- reaction Ru(C2H5)Cp(CO)2(g) + 7/2 N2H4(g) → Ru(s) + 7 HCN(g) + 2 CO(g) + 17/2 H2(g): RPBE//rev-vdW-DF2 (remark: this method missed its lab check, putting depositions too far uphill) ΔE$_{el}$ for the reaction 8.69 eV, Δ$_{r}$G at 200 °C, p$_{i}$ = 1 bar for every gas -2.38 eV, Δ$_{r}$G at 300 °C, p$_{i}$ = 1 bar for every gas -4.18 eV, Δ$_{r}$G at 400 °C, p$_{i}$ = 1 bar for every gas -6.01 eV
- reaction 1/2 [RhCl(CO)2]2(g) + 1/6 (CH3)2NNH2(g) → Rh(s) + 1/3 HCN(g) + 2 CO(g) + HCl(g): optB88-vdW//rev-vdW-DF2 (remark: this method missed its lab check, putting depositions too far uphill) ΔE$_{el}$ for the reaction 2.10 eV, Δ$_{r}$G at 200 °C, p$_{i}$ = 1 bar for every gas 0.06 eV, Δ$_{r}$G at 300 °C, p$_{i}$ = 1 bar for every gas -0.31 eV, Δ$_{r}$G at 400 °C, p$_{i}$ = 1 bar for every gas -0.68 eV
- the reaction WCl5(g) + 9/2 SiH2I2(g) → WSi2(s) + 5/2 SiCl2(g) + 9 HI(g): r2SCAN+rVV10//rev-vdW-DF2 (remark: this method missed its lab check, putting depositions too far uphill) ΔE$_{el}$ for the reaction 5.94 eV, Δ$_{r}$G at 200 °C, p$_{i}$ = 1 bar for every gas 1.80 eV, Δ$_{r}$G at 300 °C, p$_{i}$ = 1 bar for every gas 1.05 eV, Δ$_{r}$G at 400 °C, p$_{i}$ = 1 bar for every gas 0.29 eV
- reaction 3 Al(CH3CH(CH2)CH3)3(g) + 1/2 [Cu(iPr-amd)]2(g) → CuAl2(s) + Al(CH3CH(CH2)CH3)2(iPr-amd)(g) + 7 CH3C(CH2)CH3(g) + 7/2 H2(g), iPr-amd: N,N'-diisopropylacetamidinate: optB88-vdW//rev-vdW-DF2 (remark: this method missed its lab check, putting depositions too far uphill) ΔE$_{el}$ for the reaction 2.54 eV, Δ$_{r}$G at 200 °C, p$_{i}$ = 1 bar for every gas -4.03 eV, Δ$_{r}$G at 300 °C, p$_{i}$ = 1 bar for every gas -5.19 eV, Δ$_{r}$G at 400 °C, p$_{i}$ = 1 bar for every gas -6.36 eV
- reaction 3 Rh(C2H4)2Cp(g) + 4 SiH3CH3(g) → Rh3Si4(s) + 3 CpH(g) + 8 C2H4(g) + 13/2 H2(g): optB88-vdW//rev-vdW-DF2 (remark: this method missed its lab check, putting depositions too far uphill) ΔE$_{el}$ for the reaction -0.63 eV, Δ$_{r}$G at 200 °C, p$_{i}$ = 1 bar for every gas -7.85 eV, Δ$_{r}$G at 300 °C, p$_{i}$ = 1 bar for every gas -9.21 eV, Δ$_{r}$G at 400 °C, p$_{i}$ = 1 bar for every gas -10.56 eV
- reaction 5/6 [Al(N(CH3)2)3]2(g) + 1/2 [CoCl2]2(g) → CoAl(s) + 2/3 AlCl3(g) + 5 CH3NCH2(g) + 5/2 H2(g): r2SCAN+rVV10//rev-vdW-DF2 (remark: this method missed its lab check, putting depositions too far uphill) ΔE$_{el}$ for the reaction 6.32 eV, Δ$_{r}$G at 200 °C, p$_{i}$ = 1 bar for every gas 0.47 eV, Δ$_{r}$G at 300 °C, p$_{i}$ = 1 bar for every gas -0.55 eV, Δ$_{r}$G at 400 °C, p$_{i}$ = 1 bar for every gas -1.57 eV
- the reaction Ni(CH2CHCH2)2(g) + SiH3N(CH3)2(g) → NiSi(s) + 2 CH3CHCH2(g) + HN(CH3)2(g): rev-vdW-DF2 (remark: this method missed its lab check, putting depositions too far uphill) ΔE$_{el}$ for the reaction -2.59 eV, Δ$_{r}$G at 200 °C, p$_{i}$ = 1 bar for every gas -3.13 eV, Δ$_{r}$G at 300 °C, p$_{i}$ = 1 bar for every gas -3.28 eV, Δ$_{r}$G at 400 °C, p$_{i}$ = 1 bar for every gas -3.43 eV
- reaction Al(CH3CH(CH2)CH3)3(g) + RhH(PF3)4(g) → RhAl(s) + 3 CH3C(CH2)CH3(g) + 4 PF3(g) + 2 H2(g): rev-vdW-DF2 (remark: this method missed its lab check, putting depositions too far uphill) ΔE$_{el}$ for the reaction 1.83 eV, Δ$_{r}$G at 200 °C, p$_{i}$ = 1 bar for every gas -3.83 eV, Δ$_{r}$G at 300 °C, p$_{i}$ = 1 bar for every gas -4.87 eV, Δ$_{r}$G at 400 °C, p$_{i}$ = 1 bar for every gas -5.89 eV
- reaction Sc(Me-amd)Cp2(g) + 3 AlH3(N(CH3)3)(g) → Al3Sc(s) + 12/5 CpH(g) + 3 N(CH3)3(g) + 2 HCN(g) + 29/5 H2(g), Me-amd: N,N'-dimethylacetamidinate: r2SCAN+rVV10//rev-vdW-DF2 (remark: this method missed its lab check, putting depositions too far uphill) ΔE$_{el}$ for the reaction 7.24 eV, Δ$_{r}$G at 200 °C, p$_{i}$ = 1 bar for every gas 0.74 eV, Δ$_{r}$G at 300 °C, p$_{i}$ = 1 bar for every gas -0.45 eV, Δ$_{r}$G at 400 °C, p$_{i}$ = 1 bar for every gas -1.64 eV
- reaction 27/4 RhSi(s) + [RhCl3]2(g) → 7/4 Rh5Si3(s) + 3/2 SiCl4(g): optB88-vdW//rev-vdW-DF2 (remark: this method missed its lab check, putting depositions too far uphill) ΔE$_{el}$ for the reaction -7.13 eV, Δ$_{r}$G at 200 °C, p$_{i}$ = 1 bar for every gas -7.37 eV, Δ$_{r}$G at 300 °C, p$_{i}$ = 1 bar for every gas -7.42 eV, Δ$_{r}$G at 400 °C, p$_{i}$ = 1 bar for every gas -7.46 eV
- reaction IrCp(CO)2(g) + 1/4 CH3OH(g) → Ir(s) + CpH(g) + 9/4 CO(g): optB88-vdW//rev-vdW-DF2 (remark: this method missed its lab check, putting depositions too far uphill) ΔE$_{el}$ for the reaction 1.48 eV, Δ$_{r}$G at 200 °C, p$_{i}$ = 1 bar for every gas -0.05 eV, Δ$_{r}$G at 300 °C, p$_{i}$ = 1 bar for every gas -0.34 eV, Δ$_{r}$G at 400 °C, p$_{i}$ = 1 bar for every gas -0.62 eV
- reaction Co(acac)2(g) + 2 SiH3N(CH3)2(g) → CoSi2(s) + 4 C2H2(g) + 2 HCN(g) + 4 CO(g) + 11 H2(g), acac: acetylacetonate: r2SCAN+rVV10//rev-vdW-DF2 (remark: this method missed its lab check, putting depositions too far uphill) ΔE$_{el}$ for the reaction 21.38 eV, Δ$_{r}$G at 200 °C, p$_{i}$ = 1 bar for every gas 6.95 eV, Δ$_{r}$G at 300 °C, p$_{i}$ = 1 bar for every gas 4.47 eV, Δ$_{r}$G at 400 °C, p$_{i}$ = 1 bar for every gas 1.98 eV
- reaction 3 Ni(EtCp)2(g) + AlCl3(g) → Ni3Al(s) + 6 cyclo[C(CHCH3)CHCHCHCH](g) + 3/2 H2(g) + 3 HCl(g): optB88-vdW//rev-vdW-DF2 (remark: this method missed its lab check, putting depositions too far uphill) ΔE$_{el}$ for the reaction 5.66 eV, Δ$_{r}$G at 200 °C, p$_{i}$ = 1 bar for every gas 0.27 eV, Δ$_{r}$G at 300 °C, p$_{i}$ = 1 bar for every gas -0.67 eV, Δ$_{r}$G at 400 °C, p$_{i}$ = 1 bar for every gas -1.62 eV
- the reaction Mo((CH3)3CN)2Cl2(g) + 2 SiH(CH3)3(g) → Mo(s) + 2 SiCl(CH3)3(g) + 2 CH3C(CH2)CH3(g) + 2 H2(g) + N2(g): RPBE//rev-vdW-DF2 (remark: this method missed its lab check, putting depositions too far uphill) ΔE$_{el}$ for the reaction 0.34 eV, Δ$_{r}$G at 200 °C, p$_{i}$ = 1 bar for every gas -2.79 eV, Δ$_{r}$G at 300 °C, p$_{i}$ = 1 bar for every gas -3.35 eV, Δ$_{r}$G at 400 °C, p$_{i}$ = 1 bar for every gas -3.91 eV
- reaction 1/2 [Cu(iPr-amd)]2(g) → Cu(s) + 4/3 CH3CCH(g) + C2H2(g) + 2 HCN(g) + 23/6 H2(g), iPr-amd: N,N'-diisopropylacetamidinate: r2SCAN+rVV10//rev-vdW-DF2 (remark: this method missed its lab check, putting depositions too far uphill) ΔE$_{el}$ for the reaction 10.73 eV, Δ$_{r}$G at 200 °C, p$_{i}$ = 1 bar for every gas 4.01 eV, Δ$_{r}$G at 300 °C, p$_{i}$ = 1 bar for every gas 2.86 eV, Δ$_{r}$G at 400 °C, p$_{i}$ = 1 bar for every gas 1.70 eV
- the reaction Ru(EtCp)2(g) + AlH3(N(CH3)3)(g) → RuAl(s) + 2 cyclo[C(CHCH3)CHCHCHCH](g) + N(CH3)3(g) + 5/2 H2(g): rev-vdW-DF2 (remark: this method missed its lab check, putting depositions too far uphill) ΔE$_{el}$ for the reaction 1.20 eV, Δ$_{r}$G at 200 °C, p$_{i}$ = 1 bar for every gas -1.62 eV, Δ$_{r}$G at 300 °C, p$_{i}$ = 1 bar for every gas -2.13 eV, Δ$_{r}$G at 400 °C, p$_{i}$ = 1 bar for every gas -2.65 eV
- the reaction Ti(CH3)Cl3(g) + 7/4 Si2H6(g) → TiSi2(s) + 3/2 SiCl2(g) + 19/4 H2(g) + CH4(g): rev-vdW-DF2 (remark: this method missed its lab check, putting depositions too far uphill) ΔE$_{el}$ for the reaction 0.36 eV, Δ$_{r}$G at 200 °C, p$_{i}$ = 1 bar for every gas -2.06 eV, Δ$_{r}$G at 300 °C, p$_{i}$ = 1 bar for every gas -2.53 eV, Δ$_{r}$G at 400 °C, p$_{i}$ = 1 bar for every gas -3.00 eV
- reaction RhH(PF3)4(g) + SiH2Cl2(g) → RhSi(s) + 4 PF3(g) + 1/2 H2(g) + 2 HCl(g): rev-vdW-DF2 (remark: this method missed its lab check, putting depositions too far uphill) ΔE$_{el}$ for the reaction 1.68 eV, Δ$_{r}$G at 200 °C, p$_{i}$ = 1 bar for every gas -1.71 eV, Δ$_{r}$G at 300 °C, p$_{i}$ = 1 bar for every gas -2.35 eV, Δ$_{r}$G at 400 °C, p$_{i}$ = 1 bar for every gas -2.98 eV
- the reaction 2 RuCl4(g) + 14 SiH2I2(g) → Ru2Si3(s) + 7 SiI4(g) + 4 SiCl2(g) + 14 H2(g): r2SCAN+rVV10//rev-vdW-DF2 (remark: this method missed its lab check, putting depositions too far uphill) ΔE$_{el}$ for the reaction -6.68 eV, Δ$_{r}$G at 200 °C, p$_{i}$ = 1 bar for every gas -11.00 eV, Δ$_{r}$G at 300 °C, p$_{i}$ = 1 bar for every gas -11.78 eV, Δ$_{r}$G at 400 °C, p$_{i}$ = 1 bar for every gas -12.58 eV
- reaction Ti(N(CH3)2)2Cl2(g) + 1/2 [AlCl3]2(g) + 3/2 H2(g) → TiAl(s) + 2 CH3NCH2(g) + 5 HCl(g): r2SCAN+rVV10//rev-vdW-DF2 (remark: this method missed its lab check, putting depositions too far uphill) ΔE$_{el}$ for the reaction 9.60 eV, Δ$_{r}$G at 200 °C, p$_{i}$ = 1 bar for every gas 6.54 eV, Δ$_{r}$G at 300 °C, p$_{i}$ = 1 bar for every gas 5.98 eV, Δ$_{r}$G at 400 °C, p$_{i}$ = 1 bar for every gas 5.42 eV
- reaction 3 Mo(PF3)6(g) + 2 Si2Cl6(g) → Mo3Si(s) + 3 SiCl4(g) + 18 PF3(g): r2SCAN+rVV10//rev-vdW-DF2 (remark: this method missed its lab check, putting depositions too far uphill) ΔE$_{el}$ for the reaction 11.43 eV, Δ$_{r}$G at 200 °C, p$_{i}$ = 1 bar for every gas -2.28 eV, Δ$_{r}$G at 300 °C, p$_{i}$ = 1 bar for every gas -4.85 eV, Δ$_{r}$G at 400 °C, p$_{i}$ = 1 bar for every gas -7.36 eV
- the reaction 3/4 TiSi2(s) + SiHCl3(g) → 5/2 Si(s) + 3/4 TiCl4(g) + 1/2 H2(g): RPBE//rev-vdW-DF2 (remark: this method missed its lab check, putting depositions too far uphill) ΔE$_{el}$ for the reaction -0.19 eV, Δ$_{r}$G at 200 °C, p$_{i}$ = 1 bar for every gas -0.32 eV, Δ$_{r}$G at 300 °C, p$_{i}$ = 1 bar for every gas -0.34 eV, Δ$_{r}$G at 400 °C, p$_{i}$ = 1 bar for every gas -0.36 eV
- reaction Co(Me-amd)2(g) + SiH3CH3(g) → CoSi(s) + HMe-amd(g) + CH3NCNCH3(g) + C2H4(g) + 2 H2(g), HMe-amd: N,N'-dimethylacetamidine, Me-amd: N,N'-dimethylacetamidinate: rev-vdW-DF2 (remark: this method missed its lab check, putting depositions too far uphill) ΔE$_{el}$ for the reaction -0.06 eV, Δ$_{r}$G at 200 °C, p$_{i}$ = 1 bar for every gas -2.04 eV, Δ$_{r}$G at 300 °C, p$_{i}$ = 1 bar for every gas -2.40 eV, Δ$_{r}$G at 400 °C, p$_{i}$ = 1 bar for every gas -2.77 eV
- the reaction Sc(Me-amd)3(g) → Sc(s) + 3 C2H4(g) + 6 HCN(g) + 9/2 H2(g), Me-amd: N,N'-dimethylacetamidinate: rev-vdW-DF2 (remark: this method missed its lab check, putting depositions too far uphill) ΔE$_{el}$ for the reaction 16.36 eV, Δ$_{r}$G at 200 °C, p$_{i}$ = 1 bar for every gas 6.12 eV, Δ$_{r}$G at 300 °C, p$_{i}$ = 1 bar for every gas 4.33 eV, Δ$_{r}$G at 400 °C, p$_{i}$ = 1 bar for every gas 2.54 eV